DFT results

optB88-vdW//rev-vdW-DF2 predicts that the Si2H6* + F* → SiH3SiH2* + HF* step on the (110) surface of W (remark: not checked against measurements; an adsorbate has partly split) has a ΔE_r (each adsorbed species calculated separately) of 1.36 eV.
transition-state theory on r2SCAN+rVV10 gives the reaction Al(iBu)3 → C12H26Al* + H* (by C-H scission; Al(iBu)3 = triisobutylaluminium) on bare Ru(0001) slab (1.57 nm² cell, gas at 10 Pa) (remark: this method missed its lab check on sticking probabilities; a lower path may exist; with estimated vibrations) a log₁₀ of the net reaction rate per surface site (s⁻¹) at 150 °C, side reactions ignored of 4.3, a log₁₀ of the net reaction rate per surface site (s⁻¹) at 250 °C, side reactions ignored of 4.2, a log₁₀ of the net reaction rate per surface site (s⁻¹) at 350 °C, side reactions ignored of 4.2 and a log₁₀ of the net reaction rate per surface site (s⁻¹) at 450 °C, side reactions ignored of 4.1.